Calculated properties

Within rev-vdW-DF2, a 2D sheet of ThBrCl in P2_1/m, monoclinic (2-layer slab) is found to have a density of states within about 0.2 eV of the Fermi level of 0.478 states/eV per atom. The (001) surface of Sr2FeO3 in Immm (12.4 Å film) was studied in PET-OMat-S (machine-learned potential), where its surface energy equals 0.58 J/m2. Within r2SCAN+SOC, neutral antisite arsenic on the phosphorus sublattice in Y4AsP2 in P2_1/m, monoclinic (28-atom cell, μi = μi(pure element)) (remark: doubtful: it includes the strain energy of another functional's geometry) is found to have a formation energy of 0.24 eV. The (1 0 0) facet of Au3Ag in I4/mmm, tetragonal (8.1-Å-thick slab) was studied in r2SCAN+SOC (remark: doubtful: it includes the strain energy of another functional's geometry), where its surface energy equals 1.11 J/m2. Within HSE06 hybrid DFT, the (10-11) facet of tin sesquiselenide (Sn2Se3) in R-3c, rhombohedral (5.8-Å-thick slab) is found to have a theoretical smallest direct gap of 1.252 eV. Within mBEEF, tin at the aluminum position in L21 NbRu2Al (1 of 8 replaced) is found to have a substitution energy of 1.79 eV. Within DFT (PBEsol), the (0 0 1) facet of Rh2MoO6 in P4_2/mnm, tetragonal (9.0-Å-thick slab) is found to have a work function of 4.41 eV. The (10-10) facet of Y2RuFe3 in P6_3/mmc, hexagonal (13.1-Å-thick slab) was studied in DFT (PBEsol), where its mean distance to the nearest neighbour equals 2.594 Å, its distance between the film's outermost nuclei equals 11.95 Å and its shortest distance between two atoms equals 2.310 Å. Within r2SCAN+SOC, a neutral As-on-P antisite in In4PAs2Sb in P-42m (32-atom cell, from the pure elements) (remark: doubtful: it includes the strain energy of another functional's geometry) is found to have a formation energy of -0.12 eV. Lead at the tin position in Ta3Sn in P4/mmm, tetragonal (1 of 8 replaced) was studied in r2SCAN+rVV10, where its density of states within about 0.4 eV of the Fermi level equals 0.649 states/eV per atom. As substituting for Sb (next to 2 Ga and 2 In) in InGa4P2Sb3 in Cm (1 in 9) was studied in r2SCAN meta-GGA, where its substitution energy equals -0.49 eV. Hf substituting for Y in cubic Laves phase YCo2 in Fd-3m (1 in 8) was studied in r2SCAN meta-GGA, where its density of states within about 0.4 eV of the Fermi level equals 0.812 states/eV per atom, its spin polarisation near the Fermi level equals -51.20 %, its net spin moment of the cell equals 15.75 μB and its largest spin moment on one atom equals 1.387 μB. CaLaPdCu in F-43m, cubic was studied in r2SCAN meta-GGA, where its density of states within about 0.4 eV of the Fermi level equals 0.614 states/eV per atom. RbTlS in P3m1 was studied in HSE06 hybrid DFT, where its theoretical widest gap near the Fermi level equals 2.136 eV and its theoretical gap between filled and empty levels equals 2.136 eV. The (0 0 1) facet of V3Ru in Cmcm, orthorhombic (8.4-Å-thick slab) was studied in r2SCAN meta-GGA, where its theoretical band gap equals 0.00 eV. Sr3CaAg8 in C2 was studied in DFT (PBEsol), where its density of states within about 0.4 eV of the Fermi level equals 0.391 states/eV per atom and its energy of mixing from CaAg2 and SrAg2 in the Imma structure equals 4.167 meV/atom. A neutral N-on-C antisite in HfZr3CN3 in Pm-3m (32-atom cell, from the pure elements) was studied in r2SCAN meta-GGA, where its formation energy equals -1.57 eV. Within HISS, the (11-20) facet of trigonal potassium hexahydridosilicate (5.3-Å-thick slab) is found to have an electron affinity of 1.72 eV. Boron at the carbon position (site 7 of 7) in Hf2Ta4NbC7 in I4mm, tetragonal (with 14.3% boron) was studied in DFT (PBEsol), where its density of states within about 0.4 eV of the Fermi level equals 0.298 states/eV per atom. Within PBEsol+DMFT, Rh4Co5 in I4/mmm is found to have a largest lasting moment of a d shell in the paramagnet of 1.035 μB, a largest instantaneous moment of a d shell of 1.738 μB and a mass enhancement of the quasiparticles of 2.224. Within SevenNet-l3i5 (machine-learned potential), a neutral gallium vacancy in ordered CuGa0.5Al0.5O2 in Pmma, orthorhombic (32-atom cell, μi = μi(pure element)) is found to have a formation energy of 6.27 eV. The (11-20) facet of BaPtZn in P-6m2, hexagonal (13.2-Å-thick slab) was studied in r2SCAN meta-GGA, where its work function equals 2.78 eV. A neutral iodine vacancy in ZrVI6 in P-31m, trigonal (24-atom cell, μi = μi(pure element)) was studied in HSE06+D3(BJ) (remark: not the ground state; doubtful: it includes the strain energy of another functional's geometry), where its formation energy equals 3.05 eV. The (100) surface of Ti6O in Cmmm (8.8 Å film) was studied in r2SCAN meta-GGA, where its surface energy equals 2.11 J/m2.